DFT results

Calculations on C18H12F4N2S2 (space group #14) with r2SCAN+rVV10 yield an energy above hull (E_hull) of 357 meV per atom, an E_coh of 5.06 eV per atom and a calculated density of 1.64 g/cm³.